formula  symmetry  case  method  remark  result
Mn<sub>2</sub>AlSi  -  (100)-oriented film, thickness ≈ 8 Å, indices referred to the ordered cell, In substituted for the outermost Al  DFT-LDA  -  magnetic moment per atom 1.13 μ_B/atom
stannite CuZn<sub>2</sub>InS<sub>4</sub>(100) surface  I-42m  8.1-Å-thick slab  r2SCAN+D3(BJ)-ATM+SOC  -  ionization potential (IP) 5.17 eV
hexagonal ZrPdAg(10-10) surface  P6<sub>3</sub>/mmc  12.3-Å-thick slab  HSE06 hybrid DFT  doubtful: it includes the strain energy of another functional's geometry  surface formation energy 1.84 J m-2
monoclinic ordered Sn<sub>0.5</sub>Si<sub>1.5</sub>GeC  C2  neutral Sn monovacancy (V<sub>Sn</sub>), supercell size: 32 atoms  HSE06 hybrid DFT  doubtful: a missing or small moment may come from starting with too little spin, or none  calculated width of the largest electronic gap close to E<sub>F</sub> 0.398 eV; calculated HOMO-LUMO gap 0.000 eV